First-principles data

At the r²SCAN level, GdZnTl (P6_3/mmc, No. 194) shows a reflectivity at 450 nm of 49 %, a reflectivity at 550 nm of 53 %, a reflectivity at 633 nm of 55 % and a reflectivity at 650 nm of 55 %.